Computed values

| crystal | space group | theory | remark | formation enthalpy [eV/atom] | lab value |
|---|---|---|---|---|---|
| rhombohedral ZnHfO3 | R3c | RPBE | doubtful: it includes the strain energy of another functional's geometry | -2.48 | - |
| GeZrTi2O8 | I-4m2 | MACE-MPA-0 (machine-learned potential) | - | -2.66 | - |
| monoclinic Ti2PtNiSi4 | Pm | PET-OMat-S (machine-learned potential) | - | -0.51 | - |
| orthorhombic YCuTi2O6 | Pmn21 | SevenNet-0 (machine-learned potential) | - | -2.76 | - |
| tetragonal HfZr3O8 | I-42m | r2SCAN | - | -3.73 | - |
| trigonal GeBiGa3Te7 | P3m1 | LDA | - | -0.15 | - |
| tetragonal In5P3As2 | I-4m2 | PET-OMat-S (machine-learned potential) | - | -0.23 | - |
| PbTi2GeO6 | P4mm | LDA | - | -2.51 | - |
| NiS | Cmc21 | PBE | doubtful: it includes the strain energy of another functional's geometry | -0.37 | NiS (millerite, R3m): formation enthalpy = -82 kJ/mol (298.15 K) |
| tetragonal In4Cl3Br | P4/mmm | PBEsol | - | -0.74 | - |
| tetragonal strontium aluminum niobate (Sr2AlNbO6) | P4/mmm | PBE | doubtful: it includes the strain energy of another functional's geometry | -2.89 | - |
| trigonal TaSiC2 | P3m1 | RPBE | doubtful: it includes the strain energy of another functional's geometry | 0.01 | - |
| cubic Cs2CdHgH6 | Fm-3m | PBE | - | 0.09 | - |
| spinel CdIn2O4 | Fd-3m | PBEsol | doubtful: it includes the strain energy of another functional's geometry | -1.51 | - |
| BaCaZr2O6 | Pmm2 | PBEsol | - | -3.33 | - |
| WO3 | Pbca | r2SCAN | - | -2.31 | WO3 (P21/c): formation enthalpy = -195.2 kcal/mol |
| tetragonal Ba2TiPbO6 | P4/mmm | SevenNet-l3i5 (machine-learned potential) | - | -2.36 | - |
| triclinic La3Y3TaNbS14 | P1 | MACE-MPA-0 (machine-learned potential) | - | -1.69 | - |
| hexagonal MgNb2 | P63/mmc | PBEsol | - | 0.37 | - |
| tetragonal AuLi2AsS4 | P-42m | PBE | doubtful: it includes the strain energy of another functional's geometry | -0.49 | - |
| monoclinic CsAg3S2 | C2/m | PET-OMat-S (machine-learned potential) | - | -0.41 | - |
| orthorhombic Pd2GeSi | Pmc21 | SevenNet-0 (machine-learned potential) | - | -0.51 | - |
| Ga4Se3S | P3m1 | SevenNet-l3i5+D3(BJ) (machine-learned potential) | - | -0.60 | - |
| hexagonal MoAl | P-6m2 | MACE-MPA-0 (machine-learned potential) | - | -0.07 | - |